DFT results

Crystal	Space group	Case	Method	Result
Zr$_{10}$RhSb$_5$	I422, No. 97	-	DFT-r2SCAN	cell volume per atom 22 Å³/atom
lithium protactinium tin sulfide (LiPaSnS4)	Imma	-	r²SCAN+rVV10	calculated direct gap E$_g$^dir 0.72 eV; calculated energy gap including spin-orbit interaction 0.52 eV
Rb$_3$PdO$_2$	Pnnm, No. 58	-	r²SCAN+rVV10	density-of-states mass of conduction electrons 14 m0; effective density of states in the conduction band at 300 K 1.3e+21 cm^-3; energy distance to the next-lowest conduction band with the same spin orientation 0.00 eV; hole effective mass 9.6 m0; density-of-states mass m$_d$* for holes 10 m0; effective density of states at the valence band edge at 300 K 8.5e+20 cm^-3
Cs$_4$CaSn$_3$Cl$_{12}$	Im$\bar{3}$m, No. 229	-	DFT-HSE06	calculated energy gap including spin-orbit interaction 2.07 eV
IrCuZn$_3$	C2/m, No. 12	193Ir Mössbauer resonance	DFT-r2SCAN	isomer shift (IS) at the Ir site relative to Ir metal -0.83 mm/s
GaTiV$_2$O$_6$	R3, No. 146	-	r²SCAN+U	ab-plane hole mass 8.0 m0
V(NH$_3$)$_3$F$_3$	P2$_1$/c, No. 14	-	r²SCAN+U+rVV10 shifted to the HSE06 gap	direct absorption edge (α = 1 μm⁻¹) 3.98 eV; calculated absorption onset relative to the band gap 0.43 eV; direct absorption edge (α = 10 μm⁻¹) 7.40 eV; direct absorption coefficient at 589 nm 0.00 per μm; maximum theoretical PV efficiency for a 0.5-micrometer-thick absorber (direct absorption only) 0.1 %
Tl$_6$Fe$_3$Cl$_{14}$	P1, No. 1	-	r²SCAN+U+rVV10	Curie temperature T$_C$ 6.4 K; magnetic transition temperature from mean-field theory (MFT) 9.4 K; Weiss temperature θ$_W$ -1.2 K; bandwidth of the spin-wave dispersion 1.6 meV; quadratic spin-wave dispersion coefficient 17 meV Å²; exchange stiffness 0.04 pJ/m
Ba4SrMg5	P4/mmm	-	DFT-r2SCAN	imaginary part of the dielectric constant due to interband transitions at 0.5 eV 53; imaginary part of the dielectric constant due to interband transitions at 0.75 eV 36; imaginary part of the dielectric constant due to interband transitions at 1 eV 15; imaginary part of the dielectric constant due to interband transitions at 1.25 eV 9.3; imaginary part of the dielectric constant due to interband transitions at 1.5 eV 9.2; imaginary part of the dielectric constant due to interband transitions at 2 eV 13
YRh$_2$Ga	R$\bar{3}$m, No. 166	-	DFT-r2SCAN	EFG V$_{zz}$ (Rh) -9.95 ×10²¹ V/m²; (V$_{xx}$ − V$_{yy}$)/V$_{zz}$ at the Rh site 0.53
Sc4Rh3Al16	P4/mmm	-	DFT-r2SCAN	absorption cross section per particle volume (C$_{abs}$/V) for a small sphere immersed in water, 400 to 700 nm 14 μm²/μm³; absorption cross section per particle volume (C$_{abs}$/V) for a small sphere immersed in water, 700 to 1350 nm 4.3 μm²/μm³
BaPuCl$_6$	R$\bar{3}$, No. 148	-	r²SCAN+U	⟨V$_{Bader}$⟩(Ba) 28.7 Å^3; ⟨V$_{Bader}$⟩(Pu) 18.0 Å^3; ⟨V$_{Bader}$⟩(Cl) 35.6 Å^3
Yb3CoSn6	Cmcm	-	DFT-r2SCAN	Yb 5d PDOS at E$_F$ (states/eV/Yb atom) 0.33; Yb 4f PDOS at E$_F$ (states/eV/Yb atom) 0.75; Co 3d PDOS at E$_F$ (states/eV/Co atom) 0.65; Sn 5s PDOS at E$_F$ (states/eV/Sn atom) 0.029; Sn 5p PDOS at E$_F$ (states/eV/Sn atom) 0.22
Y$_2$ScTe$_2$	P4/mbm, No. 127	-	DFT-HSE06	largest sphere-integrated Sc moment magnitude 0.54 Bohr magnetons
(NH$_4$)$_2$OsBr$_6$	I4/mmm, No. 139	-	r²SCAN+rVV10	magnitude of m$_s$(Os) with SOC 1.08 Bohr magnetons
NaLa$_2$InS$_5$	Cmc2$_1$, No. 36	-	DFT-r2SCAN	nearest-neighbour In–S distance 2.44 Å; nearest-neighbour Na–S distance 2.71 Å; nearest-neighbour La–S distance 2.84 Å
MgHfAu$_6$	C2/m, No. 12	-	DFT-r2SCAN	Hf 5d PDOS at E$_F$ (states/eV/Hf atom) 0.83; Au 5d PDOS at E$_F$ (states/eV/Au atom) 0.075
FrRbNaSb	P$\bar{3}$m1, No. 164	-	r²SCAN+rVV10	in-plane (ab) electron effective mass 0.14 m0; conduction-band effective mass along c 0.19 m0
SrGe4O9	P321	-	GW (G0W0@r²SCAN)	calculated direct gap E$_g$^dir 6.21 eV; quasiparticle weight at the valence band maximum 0.78; quasiparticle weight at the conduction band minimum 0.85; calculated energy gap including spin-orbit interaction 6.19 eV; calculated lowest direct energy gap with spin–orbit effects 6.21 eV
LaAu8Al4	I4/mmm	-	DFT-r2SCAN	resistivity × MFP, worst axis 17.3 ×10⁻¹⁶ Ω m²
Rb$_2$NiVS$_4$	Fddd, No. 70	-	r²SCAN+rVV10	average Rb Bader charge 0.83 e; average Ni Bader charge 0.52 e; average V Bader charge 1.54 e; average S Bader charge -0.93 e
Zr$_2$Te$_3$	R$\bar{3}$, No. 148	-	r²SCAN+rVV10	elastic stiffness C11 97.9 GPa; elastic stiffness C12 30.3 GPa; elastic stiffness C13 41.4 GPa; elastic stiffness C33 98.3 GPa; elastic stiffness C44 51.8 GPa; elastic stiffness C14 1.3 GPa
K2NbBr6	I4/mmm	-	r²SCAN+rVV10	saturation magnetic polarisation J$_s$ 0.041 T
La$_3$Pt$_4$Ge$_2$	C2/m, No. 12	-	DFT-r2SCAN	E$_f$ -1.2 eV per atom